First-principles data

Within RPA@r2SCAN, cubic HfTaIr6 [Fm-3m] is found to have an energy of mixing from TaIr3 and HfIr3 in the Pm-3m structure of -24.50 meV/atom.